Calculated properties

Sulfur incorporated on the oxygen sublattice next to magnesium incorporated on the hafnium sublattice in m-HfO2 (charge -1, spin 1/2, on the O site with 3 Hf at a mean 2.08 Å, about C1 symmetry, nucleus: O with 4 Hf at 2.14 to 2.23 Å, 2.9 Å from the atom with the most spin) was studied in HSE (remark: this charge is never the stable one), where its p-orbital spin population in the atom's PAW sphere equals 0.022 electrons.
Hafnium incorporated on the zirconium sublattice next to germanium incorporated on the zirconium sublattice in baddeleyite (ZrO2) (charge +1, spin 1/2, about C1 symmetry, nucleus: O with 1 Hf at 2.13 Å and 2 Zr at 2.21 to 2.22 Å, with the most spin) was studied in HSE, where its p-orbital spin population in the atom's PAW sphere equals 0.636 electrons.
Within HSE, nitrogen incorporated on the oxygen sublattice next to aluminum incorporated on the magnesium sublattice in rock salt MgO (charge +1, spin 1/2, about C2v symmetry, nucleus: N with 1 Al at 1.98 Å and 5 Mg at 2.15 to 2.24 Å, part of the defect and with the most spin) is found to have a p-orbital spin population in the atom's PAW sphere of 0.504 electrons.
Nitrogen incorporated on the oxygen sublattice next to magnesium incorporated on the aluminum sublattice in α-Al2O3 (R-3c) (charge -1, spin 1/2, about C1 symmetry, nucleus: O with 3 Al at 1.82 to 1.92 Å and 1 Mg at 1.97 Å, 2.88 Å from the atom with the most spin) was studied in HSE, where its p-orbital spin population in the atom's PAW sphere equals 0.015 electrons.
Within HSE, phosphorus incorporated on the silicon sublattice next to carbon incorporated on the nitrogen sublattice in sinoite (Si2N2O) (charge +1, spin 1/2, about C1 symmetry, nucleus: O with 2 Si at 1.62 to 1.63 Å, 2.82 Å from the atom with the most spin) is found to have a p-orbital spin population in the atom's PAW sphere of 0.016 electrons.
Lanthanum incorporated on the hafnium sublattice next to aluminum incorporated on the hafnium sublattice in ordered Hf0.5Zr0.5O2 (Pc) (polar orthorhombic phase, Hf and Zr in alternate (001) planes, charge -1, spin 1/2, about C1 symmetry, nucleus: O with 1 Al at 2.00 Å, 1 Hf at 2.08 Å, 1 O at 2.20 Å and 1 Zr at 2.22 Å, 2.2 Å from the atom with the most spin) was studied in HSE (remark: this charge is never the stable one), where its p-orbital spin population in the atom's PAW sphere equals 0.302 electrons.
An oxygen self-interstitial next to germanium incorporated on the yttrium sublattice in cubic Y2O3 (Ia-3) (charge +2, spin 1/2, on the Y site with 6 O at a mean 2.28 Å, about C1 symmetry, nucleus: O with 4 Y at 2.23 to 2.34 Å, 2.73 Å from the atom with the most spin) was studied in HSE, where its p-orbital spin population in the atom's PAW sphere equals 0.055 electrons.
An interstitial lithium atom next to nitrogen incorporated on the oxygen sublattice in low quartz (SiO2) (charge -1, spin 1/2, about C1 symmetry, nucleus: O with 2 Si at 1.62 to 1.71 Å, 1.71 Å from the atom with the most spin) was studied in HSE (remark: this charge is never the stable one), where its p-orbital spin population in the atom's PAW sphere equals 0.101 electrons.
Phosphorus incorporated on the nitrogen sublattice next to lithium incorporated on the gallium sublattice in alpha-GaN (charge -1, spin 1/2, about C3v symmetry, nucleus: N with 4 Ga at 1.95 to 1.96 Å, 3.4 Å from the atom with the most spin, mean of 3 alike) was studied in HSE, where its p-orbital spin population in the atom's PAW sphere equals 0.023 electrons.
Nickel incorporated on the titanium sublattice in anatase TiO2 (charge -2, spin 1, about D2d symmetry, nucleus: O with 2 Ti at 1.86 to 1.87 Å and 1 Ni at 2.09 Å, 2.09 Å from the atom with the most spin, mean of 2 alike) was studied in HSE, where its p-orbital spin population in the atom's PAW sphere equals 0.035 electrons.
A nitrogen vacancy next to zinc incorporated on the aluminum sublattice in 2H-AlN (charge -1, spin 1/2, about Cs symmetry, nucleus: N with 4 Al at 1.88 to 1.90 Å, 3.72 Å from the atom with the most spin, mean of 2 alike) was studied in HSE, where its p-orbital spin population in the atom's PAW sphere equals 0.015 electrons.
Vanadium incorporated on the hafnium sublattice in zircon-type HfSiO4 (charge -1, spin 1, about Cs symmetry, nucleus: O with 1 Si at 1.62 Å, 1 V at 2.01 Å and 1 Hf at 2.20 Å, 2.01 Å from the atom with the most spin) was studied in HSE, where its p-orbital spin population in the atom's PAW sphere equals 0.004 electrons.